compound & space group & case & functional & remark & surface energy [J/m²] \\
\hline
Ru & R-3m & (0001) surface, 17.1 Å film & HISS & doubtful: it includes the strain energy of another functional's geometry & 2.93 \\
triclinic Na3LiWO5 & #2 & (1 1 0) face, 8.7 Å thin film & WC & doubtful: it includes the strain energy of another functional's geometry & 0.43 \\
orthorhombic IrPTe & #29 & (0 1 0) face, 18.2 Å thin film & r2SCAN meta-GGA & - & 0.83 \\
CrMn2Ni & P4/mmm & (110) surface, 8.2 Å film & DFT (PBEsol) & doubtful & 2.39 \\
tetragonal MgRu2Sn2 & #127 & (1 0 0) face, 11.2 Å thin film & TM & doubtful: it includes the strain energy of another functional's geometry & 2.06 \\
BaMg3 & P63/mmc & (0001) surface, 10.7 Å film & SevenNet-0 (machine-learned potential) & - & 0.37 \\
hexagonal LuIrAl & #189 & (10-10) face, 6.0 Å thin film & r2SCAN meta-GGA & - & 1.70 \\
hexagonal ZrRh3Ge2 & #194 & (10-10) face, 11.0 Å thin film & DFT-LDA & doubtful: it includes the strain energy of another functional's geometry & 2.24 \\